DFT results

1. Ni$_{3}$P$_{2}$ in P$\bar{4}$m2, +1% [100] uniaxial strain: PBEsol electronic density of states near the Fermi level (within about 0.2 eV) 0.726 states/eV per atom, E(ε) − E(0) 0.305 meV per atom, uniaxial normal stress (compression negative) 0.638 GPa
2. LuAuSi in P$\bar{6}$m2, +2.25% [0001] uniaxial strain: MS0 electronic density of states near the Fermi level (within about 0.2 eV) 0.233 states/eV per atom, E(ε) − E(0) 1.288 meV per atom, uniaxial normal stress (compression negative) 1.460 GPa